{"formula": "AsCaCo2P", "sg": "#107", "xc": "DFT (r2SCAN)", "remark": "doubtful: it includes the strain energy of another functional's geometry", "E_form [eV/atom]": -0.7}
{"formula": "Hf2O8TiZr", "sg": "#6", "case": "uniaxial strain ∥ [001]: +2%", "xc": "DFT (PBEsol)", "atomic volume [Å³/atom]": 20}
{"formula": "AsBePRb4", "sg": "#160", "xc": "WC", "hole effective mass (harmonic mean over directions) [m0]": 1.686}
{"formula": "AgBC4N4", "sg": "P-43m", "xc": "DFT (PBEsol)", "m_e* [m0]": 2.76}
{"formula": "HfNbS3Te", "sg": "#156", "case": "+1.5% axial strain along [1-100] at fixed cross-section", "xc": "r2SCAN+rVV10", "average nearest-neighbour interatomic distance [Å]": 2.567, "shortest bond length from Hf to its first coordination sphere [Å]": 2.491, "distance from hafnium to the furthest atom in its first coordination sphere [Å]": 2.494}
{"formula": "AgCuMgZn6", "sg": "#8", "case": "biaxial ε_∥ = +1.5%, (010) plane", "xc": "hybrid DFT (HSE06)", "DOS within ~0.2 eV of E_F [states/eV per atom]": 0.222}
{"formula": "Ag2O3SeSiSr", "sg": "#1", "xc": "DFT (r2SCAN)", "ρ [g/cm3]": 5.541, "average nearest-neighbour interatomic distance [Å]": 1.996, "lattice parameter a [Å]": 4.942, "unit-cell edge length b [Å]": 4.959, "cell parameter along the c axis [Å]": 6.354, "average distance from the O site to its first coordination shell [Å]": 1.602}
{"formula": "SnGe", "sg": "P21", "xc": "DFT-LDA", "arithmetic mean of the Voigt and Reuss shear moduli [GPa]": 35.70, "VRH-averaged elastic modulus E [GPa]": 86.97, "ν_VRH": 0.218, "H_V (empirical estimate) [GPa]": 5.390, "v_L (polycrystal) [km/s]": 3.886, "polycrystalline shear wave velocity [km/s]": 2.333}
{"formula": "C3Ca2", "sg": "#58", "xc": "MACE-MPA-0 (machine-learned potential)", "remark": "without LO-TO splitting", "top zone-centre optical mode [cm^-1]": 1527}
{"formula": "N4UW", "sg": "#123", "case": "biaxial ε_∥ = +1.5%, (001) plane", "xc": "DFT (r2SCAN)", "atomic volume [Å³/atom]": 11}
{"formula": "Cs3AsS4", "sg": "I-43m", "xc": "r2SCAN+D3(BJ)-ATM", "remark": "doubtful", "m_e* [m0]": 1.01}
{"formula": "ordered Mg0.5Cd0.5S", "sg": "#156", "case": "biaxial ε_∥ = -1%, (10-10) plane", "xc": "hybrid DFT (HSE06)", "calculated E_g^dir [eV]": 3.020, "hole effective mass (harmonic mean over directions) [m0]": 0.612, "strain energy per atom [meV/atom]": 1.264, "average in-plane stress (tensile positive) [GPa]": -0.838}
{"formula": "NiRh4Ti3", "sg": "#123", "xc": "PET-OMat-S (machine-learned potential)", "remark": "without LO-TO splitting", "top zone-centre optical mode [cm^-1]": 298}
{"formula": "Cu2Gd", "sg": "#74", "case": "biaxial ε_∥ = +1.5%, (001) plane", "xc": "SevenNet-l3i5 (machine-learned potential)", "strain energy per atom [meV/atom]": 1.890, "average in-plane stress (tensile positive) [GPa]": 1.102}
{"formula": "C4H16Cl4FeN2", "sg": "P21/c", "case": "at 2 GPa", "xc": "HISS", "largest local spin magnetic moment μ_spin [Bohr magnetons]": 3.583}
{"formula": "Cd4Cu2OS5", "sg": "#12", "case": "under 10 GPa pressure", "xc": "PBEsol+DMFT", "largest persistent d-electron local moment in the paramagnet [Bohr magnetons]": 0.022, "max. instantaneous d moment [Bohr magnetons]": 0.541, "mass enhancement m*/m": 1.019}
{"formula": "CSe2", "sg": "#136", "case": "4 GPa, relaxed from the P41212 structure", "xc": "hybrid DFT (HSE06)", "remark": "doubtful: it includes the strain energy of another functional's geometry", "enthalpy difference with respect to the P42/mnm structure [meV/atom]": -0.84}
{"formula": "Se3Zn4", "sg": "#166", "xc": "DFT-LDA", "calculated E_g [eV]": 0.0}
{"formula": "Ba2Pb4PdPt", "sg": "#38", "xc": "vdW-DF-C09", "DOS within ~0.2 eV of E_F [states/eV per atom]": 0.398}
{"formula": "In3Mg4Sn", "sg": "#123", "xc": "DFT (r2SCAN)", "E_form [eV/atom]": -0.1}
{"formula": "Nb5W4", "sg": "#139", "case": "biaxial ε_∥ = -1.5%, (001) plane", "xc": "MACE-MPA-0 (machine-learned potential)", "atomic volume [Å³/atom]": 17}
{"formula": "C6H4BBrO2", "sg": "C2/c", "case": "-1.5% biaxial strain in the (001) plane", "xc": "TASK", "calculated E_g [eV]": 4.6}
{"formula": "Bi2Ge3O9", "sg": "#176", "case": "(11-20)-plane biaxial strain: -3.6%, cell clamped out of plane", "xc": "r2SCAN0", "calculated E_g [eV]": 5.5}
{"formula": "Cu2Ir4TiZr", "sg": "#123", "case": "under 6 GPa pressure", "xc": "vdW-DF2", "DOS within ~0.4 eV of E_F [states/eV per atom]": 0.721}